Computed values

| Crystal | System | Theory | Remark | Result |
|---|---|---|---|---|
| 2,2,6,6-tetramethyl-3,5-heptanedione (enol) adsorbed on TiN(111), with a full layer of NH in the places of the next N | molecular adsorption, coverage 0.68 nm⁻² | rev-vdW-DF2 | not checked against measurements; an idealized termination | adsorption energy (negative if bound) -0.71 eV |
| aqueous-phase reaction of HF2⁻ with GeH(GeH3)2-GeH3 (Ge cluster model) that breaks the Ge-Ge bond | with 3 extra explicit water molecules and 1 M etchant, via a direct route with no adduct, other than the lowest route identified | r2SCAN-D4/SMD//B3LYP-D4 | this method missed its lab check; rough, as a constrained structure stands in for a saddle; ωB97M-V's barriers for Ge and SiGe are far above those from measured etch rates | Gibbs energy barrier at 25 °C (largest rise from the reactants or any minimum reached first) 156.8 kJ/mol |
| HF adsorbed on H-terminated Si(100)-(2×1) with one H per dimer atom | molecular adsorption, coverage 0.85 nm⁻² | CCSD(T)-corrected RPA+rSE//r2SCAN+rVV10 | not checked against measurements | adsorption energy (negative if bound) -0.16 eV |
| amorphous mixed oxide of indium, gallium and zinc in the atomic proportions 4:1:1 | O atom (bonded to 2 In and 1 Ga; 3.70 Å from the defect) at interstitial H (charge +1; as a hydroxyl; nearest metals In at 2.5 Å, In at 2.6 Å, In at 2.8 Å, Ga at 3.1 Å and In at 3.1 Å) | LAK on r2SCAN geometries | such values missed their lab check; a learned potential made the glass | quadrupole coupling C_Q of ¹⁷O 4.84 MHz |